First-principles data

| Compound | Space group | System | Functional | Remark | Result |
|---|---|---|---|---|---|
| Mg2GeSi2O8 | C2/m | neutral Mg vacancy, 26-atom cell | HSE06 hybrid DFT | - | mean radial displacement of the defect's first coordination shell (positive outward) 0.135 angstrom; max. displacement of host atoms 0.307 angstrom |
| Al8Zr3Y | R3m, #160 | neutral zirconium vacancy defect (VZr) (next to 12 Al, 3 Y and 1 Zr), periodic cell with 36 atoms | r2SCAN meta-GGA | - | mean radial displacement of the defect's first coordination shell (positive outward) 0.020 angstrom; max. displacement of host atoms 0.231 angstrom |
| MgPd14In | P4/mmm | neutral In-on-Pd antisite (site 1 of 5), 32-atom cell | r2SCAN meta-GGA | - | mean radial displacement of the defect's first coordination shell (positive outward) 0.011 angstrom; max. displacement of host atoms 0.018 angstrom |
| Ca2Pd3Si | R-3m | neutral Ca-on-Pd antisite, 24-atom cell | r2SCAN meta-GGA | - | mean radial displacement of the defect's first coordination shell (positive outward) 0.097 angstrom; max. displacement of host atoms 0.185 angstrom |
| Pd4Hf3Mg | P4/mmm, #123 | neutral palladium vacancy defect (VPd), periodic cell with 32 atoms | r2SCAN meta-GGA | - | mean radial displacement of the defect's first coordination shell (positive outward) -0.034 angstrom; max. displacement of host atoms 0.065 angstrom |
| Sn7Cu2Sr3 | P2/m, #10 | neutral strontium vacancy defect (VSr) (next to 4 Cu and 10 Sn), periodic cell with 24 atoms | r2SCAN meta-GGA | - | mean radial displacement of the defect's first coordination shell (positive outward) -0.054 angstrom; max. displacement of host atoms 0.605 angstrom |
| Ag3Au2Mg4 | P-3m1, #164 | neutral gold vacancy defect (VAu), periodic cell with 36 atoms | r2SCAN meta-GGA | doubtful: the result may have an error that comes from the set-up or the analysis | mean radial displacement of the defect's first coordination shell (positive outward) -0.024 angstrom |
| Al3Ga4CuLa2 | P-4m2, #115 | neutral aluminum vacancy defect (VAl) (5-fold site), periodic cell with 30 atoms | r2SCAN meta-GGA | - | mean radial displacement of the defect's first coordination shell (positive outward) -0.261 angstrom; max. displacement of host atoms 0.313 angstrom |
| SnCdSe2 | P-1, #2 | neutral cadmium vacancy defect (VCd) (site 1 of 2), periodic cell with 24 atoms | r2SCAN meta-GGA | - | mean radial displacement of the defect's first coordination shell (positive outward) 0.099 angstrom; max. displacement of host atoms 0.125 angstrom |
| NbMoAs3 | C2/m, #12 | neutral arsenic vacancy defect (VAs) (next to 3 Mo and 1 Nb), periodic cell with 30 atoms | r2SCAN meta-GGA | - | mean radial displacement of the defect's first coordination shell (positive outward) -0.082 angstrom; max. displacement of host atoms 0.200 angstrom |
| Al2Cu9Sc | C2/m, #12 | neutral copper on the aluminum site (CuAl), periodic cell with 36 atoms | r2SCAN meta-GGA | - | mean radial displacement of the defect's first coordination shell (positive outward) -0.017 angstrom; max. displacement of host atoms 0.099 angstrom |
| Zn3Sc2Si | Fmmm, #69 | neutral zinc vacancy defect (VZn) (site 2 of 2), periodic cell with 36 atoms | r2SCAN meta-GGA | - | mean radial displacement of the defect's first coordination shell (positive outward) -0.076 angstrom; max. displacement of host atoms 0.265 angstrom |
| In3Pd2Y3 | P31m, #157 | neutral yttrium vacancy defect (VY), periodic cell with 24 atoms | r2SCAN meta-GGA | - | mean radial displacement of the defect's first coordination shell (positive outward) -0.116 angstrom; max. displacement of host atoms 0.368 angstrom |
| gallium tantalate | Pnc2, #30 | neutral gallium vacancy defect (VGa), periodic cell with 24 atoms | r2SCAN meta-GGA | - | mean radial displacement of the defect's first coordination shell (positive outward) 0.115 angstrom; max. displacement of host atoms 0.271 angstrom |
| Pt3IrLa2Si4 | P-4m2, #115 | neutral lanthanum on the platinum site (LaPt) (4-fold site), periodic cell with 40 atoms | r2SCAN meta-GGA | - | mean radial displacement of the defect's first coordination shell (positive outward) 0.292 angstrom; max. displacement of host atoms 0.293 angstrom |
| indium bismuthide | Cmce, #64 | neutral bismuth on the indium site (BiIn), periodic cell with 32 atoms | DFT (PBEsol) | - | mean radial displacement of the defect's first coordination shell (positive outward) 0.006 angstrom; max. displacement of host atoms 0.162 angstrom |
| Zn2HgCdS4 | I-4, #82 | neutral mercury vacancy defect (VHg), periodic cell with 32 atoms | r2SCAN meta-GGA | - | mean radial displacement of the defect's first coordination shell (positive outward) -0.020 angstrom; max. displacement of host atoms 0.090 angstrom |
| Cd4Mg2SSe5 | Pm, #6 | neutral selenium vacancy defect (VSe) (site 5 of 5), periodic cell with 48 atoms | HSE06 hybrid DFT | - | mean radial displacement of the defect's first coordination shell (positive outward) -0.224 angstrom; max. displacement of host atoms 0.941 angstrom |
| Hf6NO | R-3, #148 | neutral nitrogen vacancy defect (VN), periodic cell with 32 atoms | r2SCAN meta-GGA | - | mean radial displacement of the defect's first coordination shell (positive outward) 0.018 angstrom; max. displacement of host atoms 0.063 angstrom |
| KCuH2 | C2/m | neutral H vacancy (site 1 of 2), 32-atom cell | r2SCAN meta-GGA | - | mean radial displacement of the defect's first coordination shell (positive outward) 0.068 angstrom; max. displacement of host atoms 0.080 angstrom |
| Ru2VNb | P4/mmm, #123 | neutral ruthenium on the vanadium site (Ru_V), periodic cell with 32 atoms | r2SCAN meta-GGA | - | mean radial displacement of the defect's first coordination shell (positive outward) 0.073 angstrom; max. displacement of host atoms 0.082 angstrom |
| Pd6WMg | P4/mmm, #123 | neutral magnesium vacancy defect (VMg), periodic cell with 32 atoms | r2SCAN meta-GGA | - | mean radial displacement of the defect's first coordination shell (positive outward) -0.014 angstrom; max. displacement of host atoms 0.026 angstrom |
| Al3GaSb4 | I-42m, #121 | neutral antimony vacancy defect (VSb), periodic cell with 32 atoms | r2SCAN meta-GGA | - | mean radial displacement of the defect's first coordination shell (positive outward) -0.239 angstrom; max. displacement of host atoms 0.921 angstrom |
| HgCd2Mg3Te6 | Cm, #8 | neutral tellurium vacancy defect (VTe) (site 6 of 6), periodic cell with 36 atoms | HSE06 hybrid DFT | - | mean radial displacement of the defect's first coordination shell (positive outward) -0.154 angstrom; max. displacement of host atoms 1.330 angstrom |
| Zn2Cd3Mg3O8 | Amm2, #38 | neutral magnesium on the cadmium site (MgCd) (site 1 of 2), periodic cell with 32 atoms | DFT (PBEsol) | - | mean radial displacement of the defect's first coordination shell (positive outward) -0.111 angstrom; max. displacement of host atoms 0.141 angstrom |
| CoFe7 | I4/mmm, #139 | neutral iron vacancy defect (VFe) (site 1 of 3), periodic cell with 32 atoms | r2SCAN meta-GGA | - | mean radial displacement of the defect's first coordination shell (positive outward) -0.105 angstrom; max. displacement of host atoms 0.105 angstrom |
| Bi2Zr6Mg | P31m, #157 | neutral bismuth vacancy defect (VBi), periodic cell with 27 atoms | r2SCAN meta-GGA | - | mean radial displacement of the defect's first coordination shell (positive outward) -0.205 angstrom; max. displacement of host atoms 0.716 angstrom |
| SnCaAs2O8 | C2/m, #12 | neutral arsenic vacancy defect (VAs), periodic cell with 48 atoms | HSE06 hybrid DFT | - | mean radial displacement of the defect's first coordination shell (positive outward) -0.419 angstrom; max. displacement of host atoms 1.717 angstrom |
| GaZnMg14 | P-6m2, #187 | neutral magnesium vacancy defect (VMg) (next to 12 Mg), periodic cell with 48 atoms | r2SCAN meta-GGA | - | mean radial displacement of the defect's first coordination shell (positive outward) -0.038 angstrom; max. displacement of host atoms 0.047 angstrom |
| CrTi2Zr2N5 | I4/mmm, #139 | neutral zirconium vacancy defect (VZr), periodic cell with 50 atoms | r2SCAN meta-GGA | - | mean radial displacement of the defect's first coordination shell (positive outward) 0.087 angstrom; max. displacement of host atoms 0.142 angstrom |
| Co9NbTaTi | P4mm, #99 | neutral tantalum vacancy defect (VTa), periodic cell with 48 atoms | DFT (PBEsol) | - | mean radial displacement of the defect's first coordination shell (positive outward) -0.108 angstrom; max. displacement of host atoms 0.118 angstrom |
| Al2In5P4Sb3 | Cm, #8 | neutral indium vacancy defect (VIn) (site 1 of 5), periodic cell with 42 atoms | r2SCAN meta-GGA | - | mean radial displacement of the defect's first coordination shell (positive outward) -0.405 angstrom; max. displacement of host atoms 0.525 angstrom |